Simulation summary

1. monoclinic ordered Mg0.25Cd0.25Zn0.5O (Pm, no. 6): DFT-PBE lattice constant a 5.402 Å, lattice constant b 3.360 Å, lattice constant c 5.903 Å
2. rhombohedral BiInSe3 (R3m, no. 160), sheet, 3 monolayers: HSE06@PBE (remark: doubtful) ionization energy 5.30 eV
3. CuFeTi2O6 (R3), neutral Cu vacancy, 40-atom cell, from the pure elements: DFT-PBEsol formation energy 0.34 eV
4. rhombohedral ordered K0.8Na0.2Cl (R-3m, no. 166), (11-20) face, 8.8 Å thick film: DFT-PBE surface energy 0.24 J/m²
5. orthorhombic ordered Si0.5Sn0.375Ge0.125 (Fmm2, no. 42): DFT-PBE mean distance from Sn to its 4 nearest neighbours 2.675 Å
6. orthorhombic ScPdSb (Imm2, no. 44), neutral palladium vacancy, 24-atom supercell, +0.75% in-plane biaxial strain, (110)-oriented in the ordered crystal's frame, pure-element reservoirs: PET-OMat-S (machine-learned potential) formation energy 1.59 eV
7. MgZnSn2O6 (R3): RPBE formation energy -1.66 eV per atom
8. monoclinic Pb3GeTeSe3 (Cm, no. 8), chlorine at the selenium position (6-fold site), dopant: Cl, 8.33%: DFT-PBE lattice constant a 8.996 Å, lattice constant b 8.921 Å, lattice constant c 6.179 Å, mean distance from the doped site to its 6 nearest neighbours 3.249 Å, change in volume per atom 0.185 %
9. rhombohedral ordered Ga0.5Al0.5Sb (R3m, no. 160), (11-20) face, 4.3 Å thick film: HSEsol electron affinity 3.63 eV
10. ordered W0.25Mo0.75Se0.5Te1.5, neutral tungsten-on-tellurium antisite defect (site 5 of 6) in a sheet, 24 atoms per supercell: rVV10 height between the outermost atoms 10.91 Å, mean outward shift of the defect site's first shell of neighbours -0.034 Å, largest shift of a host atom 0.175 Å
11. trigonal ordered Cd0.75Zn0.25Se0.5Te0.5 (P3m1, no. 156), gallium at the zinc position, 1 in every 4 substituted: DFT-r2SCAN lattice constant a 4.431 Å, lattice constant c 14.44 Å, mean distance from the doped site to its 4 nearest neighbours 2.679 Å, change in volume per atom 1.011 %
12. trigonal CdHg2STe2 (P3m1, no. 156), (11-20) face, 9.1 Å thick film: DFT-PBE ionization energy 5.26 eV
13. tetragonal RuAl (P4/mmm, no. 123), ε_biaxial = -2.4%, strain plane (001): AM05 density of states within about 0.4 eV of the Fermi level 0.706 states/eV per atom
14. monoclinic ZnWO4, vanadium at the tungsten position, 1 in every 4 substituted: optB88-vdW calculated widest gap near the Fermi level 2.394 eV, calculated gap between filled and empty levels 0.000 eV
15. orthorhombic MnCoNi2 (Pmmm, no. 47), (110) face, 4.1 Å thick film: DFT-PBE (remark: doubtful) density of states within about 0.2 eV of the Fermi level 1.288 states/eV per atom, spin polarisation near the Fermi level -64.54 %
16. monoclinic SnPtS4 (C2/m, no. 12): PET-MAD-S 1.6+D3(BJ) (machine-learned potential) bulk modulus 45 GPa